DFT (PBEsol) predicts that Si6 Ta2 Ti1(001) in C222 (13.1-Å-thick slab) has a surface formation energy of 2.63 J/m^2.

DFT (LDA) gives Ge1 Hf1 Ni1 Si1(100) in Pmn2_1 (7.8-Å-thick slab) (remark: doubtful: it includes the strain energy of another functional's geometry) a surface formation energy of 1.59 J/m^2.

r2SCAN+D4 gives Al1 As1 In1 Sb1(11-20) in R3m (7.8-Å-thick slab) (remark: doubtful: it includes the strain energy of another functional's geometry) a surface formation energy of 0.51 J/m^2.

PET-OMat-S (machine-learned potential) predicts that Nd1 Ni2 Si2(100) in I4/mmm (4.0-Å-thick slab) has a surface formation energy of 1.49 J/m^2.

PBE+D3(BJ) predicts that Al1 Ga2 In1 P4(010) in Cm (4.0-Å-thick slab) (remark: doubtful: it includes the strain energy of another functional's geometry) has a surface formation energy of 0.75 J/m^2.

DFT (LDA) predicts that B4 Co2 Mo1(100) in Immm (7.6-Å-thick slab) has a surface formation energy of 3.62 J/m^2.

r2SCAN+D3(BJ) predicts that Al1 As1 B2 P2(11-20) in P3m1 (8.7-Å-thick slab) (remark: doubtful: it includes the strain energy of another functional's geometry) has a surface formation energy of 1.16 J/m^2.

DFT (PBEsol) predicts that Re1 W4(0001) in R-3m (4.5-Å-thick slab) has a surface formation energy of 4.01 J/m^2.

DFT (PBEsol) predicts that the (010) surface of Pt3S2Se4 in C2/m (3.7 Å film) has a surface formation energy of 0.69 J/m^2.

DFT (PBE) predicts that C2 Ge1 Si1(11-20) in R3m (9.5-Å-thick slab) has a surface formation energy of 1.75 J/m^2.

DFT (PBE) gives B-phase VO2(100) (11.5-Å-thick slab) a surface formation energy of 0.73 J/m^2.

PET-MAD-S 1.6+D3(BJ) (machine-learned potential) predicts that orthorhombic ZnGeN2(010) in Pna2_1 (13.0-Å-thick slab) has a surface formation energy of 2.09 J/m^2.

DFT (LDA) gives the (101) surface of ThCr2Si2-type SrCo2P2 in I4/mmm (7.1 Å film) (remark: doubtful: it includes the strain energy of another functional's geometry) a surface formation energy of 1.39 J/m^2.

SevenNet-0 (machine-learned potential) gives the (010) surface of In2GaAs2Sb in Imm2 (19.6 Å film) a surface formation energy of 0.46 J/m^2.

DFT (LDA) gives O5 Ta1 V1(010) in P2_1/m (5.6-Å-thick slab) (remark: doubtful: it includes the strain energy of another functional's geometry) a surface formation energy of 0.75 J/m^2.

MACE-MPA-0 (machine-learned potential) gives fcc Tc(001) (15.5-Å-thick slab) a surface formation energy of 2.59 J/m^2.

DFT (PBE) predicts that the (001) surface of PdAg2 in Immm (8.6 Å film) has a surface formation energy of 0.97 J/m^2.

DFT (LDA) predicts that Ca2 I1 P1(11-20) in R-3m (4.3-Å-thick slab) (remark: doubtful: it includes the strain energy of another functional's geometry) has a surface formation energy of 0.69 J/m^2.

PET-MAD-S 1.6 (machine-learned potential) predicts that wurtzite HgTe(10-10) (16.0-Å-thick slab) has a surface formation energy of 0.16 J/m^2.

DFT (PBE) gives P2 Ta1 V1(010) in Imm2 (6.6-Å-thick slab) a surface formation energy of 2.61 J/m^2.

r2SCAN+rVV10 gives the (110) surface of Mg4Ag5Cd in P4/mmm (7.1 Å film) (remark: doubtful: it includes the strain energy of another functional's geometry) a surface formation energy of 1.05 J/m^2.

PET-OMat-S (machine-learned potential) gives Pd1 Pt1 Si2(010) in P2_1/m (5.3-Å-thick slab) a surface formation energy of 1.29 J/m^2.

SevenNet-l3i5 (machine-learned potential) predicts that monoclinic Ba2BiTaO6(010) (9.0-Å-thick slab) has a surface formation energy of 0.73 J/m^2.

PET-OMAD-S (machine-learned potential) predicts that C1 Nb2 Si1(110) in P4/mmm (9.7-Å-thick slab) has a surface formation energy of 0.48 J/m^2.